Computed values

formula, space group, theory, result
barium metatantalate (BaTa2O6), P-31m, r²SCAN, atomic volume 15.7 Å3/atom
YGaIrO6 (yttrium gallium iridium oxide), P-31c, r²SCAN and HSE06, static dielectric constant ε0 21.2